DFT results

formula	case	theory	remark	log10 of the net rate per site in s⁻¹ at 150 °C, ignoring competing reactions	log10 of the net rate per site in s⁻¹ at 250 °C, ignoring competing reactions	log10 of the net rate per site in s⁻¹ at 350 °C, ignoring competing reactions
OH-terminated amorphous SiO2 (4.1 OH nm⁻²)	reaction Mo(cht)(CO)3 → Mo(cht)(CO)2* + CO (Mo(cht)(CO)3 = tricarbonyl(cycloheptatriene)molybdenum) at a full inhibitor layer of trimethoxy(propyl)silane (bound by Si(nPr)(OMe)3 + H* → SiC5H13O2* + CH4O; 2.8 per nm²), 1.45 nm² surface unit cell, gas-phase pressure of 10 Pa	transition-state theory on r²SCAN+rVV10	not checked against measurements; a structure isn't fully relaxed; from a constrained structure, not a true saddle; one patch of a glass that a learned potential made; the final products' energy is unknown; the slab has a lower form; with estimated vibrations	-50.9	-41.4	-35.0